When Y substituting for Ba (18-fold site) in Ba3Ga5 (P63/mmc) (1 in 12) is calculated with GGA-PBEsol, the N(E) within ~0.4 eV of E_F is 0.455 states/eV per atom. When a neutral Si vacancy (site 2 of 3) in SrLaSi3 (Cmcm) (30-atom cell) is calculated with HSE06, the N(E) within ~0.4 eV of E_F is 0.376 states/eV per atom. We ran HSE06 on an Ir(Hf) (q = 0) center (14-fold site) in Hf₆IrSb₂ (#157) (supercell size: 27 atoms) and found that its N(E) within ~0.4 eV of E_F is 0.482 states/eV per atom. We ran HISS on a neutral In vacancy (next to 4 Sb) in In3NSb2 (I-4m2) (30-atom cell) and found that its N(E) within ~0.4 eV of E_F is 0.162 states/eV per atom. We ran HSE06 on a neutral Mo vacancy (next to 7 Mo and 7 Nb) in Nb3Mo4 (R3m) (28-atom cell) and found that its N(E) within ~0.4 eV of E_F is 0.640 states/eV per atom. When an As(Si) center (site 2 of 2) in barium silicide (BaSi₂) (#166) (1 in every 16 substituted) is calculated with GGA-PBEsol, the N(E) within ~0.4 eV of E_F is 0.351 states/eV per atom. We ran GGA-PBEsol on Ta₂NbW₃ (#12) and found that its N(E) within ~0.4 eV of E_F is 0.699 states/eV per atom. We ran MS1 on SrPd2Bi (Pna21) and found that its N(E) within ~0.4 eV of E_F is 0.321 states/eV per atom. When a Ta(Sb) (q = 0) center in Ta₅Sb₄ (#87) (supercell size: 27 atoms) is calculated with HSE06, the N(E) within ~0.4 eV of E_F is 0.396 states/eV per atom. When a Sc(Nb) center (site 1 of 3) in Nb₅Ru (#12) (1 in every 20 substituted) is calculated with GGA-PBEsol, the N(E) within ~0.4 eV of E_F is 0.869 states/eV per atom. When W substituting for Hf (site 3 of 3) in Hf3Ti3C2N4 (P3m1) (1 in 12) is calculated with r²SCAN, the N(E) within ~0.4 eV of E_F is 0.314 states/eV per atom. When Pt₂NiCu₄ (#12) is calculated with BEEF-vdW, the N(E) within ~0.4 eV of E_F is 0.630 states/eV per atom. When YWC2 (Pnma) is calculated with LDA, the N(E) within ~0.4 eV of E_F is 0.332 states/eV per atom. When a Vac(Ir) (q = 0) center in Ti₂Ir₂Sn (#127) (supercell size: 30 atoms) is calculated with r²SCAN+SOC, the N(E) within ~0.4 eV of E_F is 0.490 states/eV per atom. We ran HSE12s on a Zr(Pd) center in β-PdCu (1 in every 16 substituted) and found that its N(E) within ~0.4 eV of E_F is 0.207 states/eV per atom. We ran BEEF-vdW on a Vac(Fe) (q = 0) center (site 5 of 5) in Fe₁₄AlSi (#123) (supercell size: 32 atoms) and found that its N(E) within ~0.4 eV of E_F is 0.856 states/eV per atom, its electron spin polarization in an energy window around E_F is -26.73 %, its M_tot per cell is 62.17 Bohr magnetons and its largest local magnetic moment (spin contribution) is 2.628 Bohr magnetons. We ran OFR2 on a Vac(Lu) (q = 0) center (3-fold site) in Lu₅Rh₃ (#193) (supercell size: 32 atoms) and found that its N(E) within ~0.4 eV of E_F is 0.629 states/eV per atom. When a Cl(C) center (site 1 of 2) in Ti₆C₃N₂ (#12) (1 in every 9 substituted) is calculated with SOGGA, the N(E) within ~0.4 eV of E_F is 0.361 states/eV per atom. When ordered HfTa₀.₅Nb₀.₅CrN₃ (#5) is calculated with MS1, the N(E) within ~0.4 eV of E_F is 0.375 states/eV per atom, the electron spin polarization in an energy window around E_F is 10.30 % and the largest local magnetic moment (spin contribution) is 2.639 Bohr magnetons. When a Vac(Al) (q = 0) center (5-fold site) in LaAg₂Al₂ (#129) (supercell size: 40 atoms) is calculated with r²SCAN, the N(E) within ~0.4 eV of E_F is 0.568 states/eV per atom. When a Vac(Y) (q = 0) center (next to 7 Ga and 1 Zn) in Y₃ZnGa₂ (#164) (supercell size: 36 atoms) is calculated with LDA, the N(E) within ~0.4 eV of E_F is 0.650 states/eV per atom. When PtNi₃Si₄ (#11) is calculated with r²SCAN+rVV10, the N(E) within ~0.4 eV of E_F is 0.267 states/eV per atom. When TaS2 (C2/m) is calculated with r²SCAN+D3(BJ), the N(E) within ~0.4 eV of E_F is 0.468 states/eV per atom. When Pt₃Ag (#12) is calculated with SG4, the N(E) within ~0.4 eV of E_F is 1.116 states/eV per atom. When a Vac(Rh) (q = 0) center (site 2 of 3) in La₂Rh₄AuAs₃ (#115) (supercell size: 30 atoms) is calculated with r²SCAN+SOC, the N(E) within ~0.4 eV of E_F is 0.546 states/eV per atom. When TiRh₃ (#221) is calculated with optPBE-vdW, the N(E) within ~0.4 eV of E_F is 0.935 states/eV per atom. We ran rMS-RPBEl on Co₃Ni₃Si₄ (#25) and found that its N(E) within ~0.4 eV of E_F is 0.570 states/eV per atom, its electron spin polarization in an energy window around E_F is -16.53 % and its largest local magnetic moment (spin contribution) is 1.084 Bohr magnetons. We ran GGA-PBEsol on a Zr(Hf) center in HfTaMn₂ (#123) (1 in every 8 substituted) and found that its N(E) within ~0.4 eV of E_F is 0.856 states/eV per atom, its electron spin polarization in an energy window around E_F is -11.36 %, its M_tot per cell is 2.093 Bohr magnetons and its largest local magnetic moment (spin contribution) is 0.191 Bohr magnetons. We ran HSE06 on Co8Ni3 (C2/m) and found that its N(E) within ~0.4 eV of E_F is 0.362 states/eV per atom and its electron spin polarization in an energy window around E_F is -42.55 %. When a Sn(In) center in CrCo₂In (#225) (1 in every 8 substituted) is calculated with GGA-PBEsol, the N(E) within ~0.4 eV of E_F is 1.102 states/eV per atom, the electron spin polarization in an energy window around E_F is 67.57 %, the M_tot per cell is 25.81 Bohr magnetons and the largest local magnetic moment (spin contribution) is 1.834 Bohr magnetons. When Zr₃NbSi₄C₈ (#6) is calculated with r²SCAN, the N(E) within ~0.4 eV of E_F is 0.216 states/eV per atom. We ran r²SCAN on FeAu₄Zn₃ (#123) and found that its N(E) within ~0.4 eV of E_F is 0.388 states/eV per atom, its electron spin polarization in an energy window around E_F is -34.43 % and its largest local magnetic moment (spin contribution) is 3.246 Bohr magnetons.